Cd2TeSe (space group P-4m2), interstitial S / r2SCAN+rVV10 / binding energy of a single interstitial S atom -0.88 eV / effective volume of one added sulfur atom 24.2 Å³ / ΔM_tot of the cell on adding one S atom 0.00 μ_B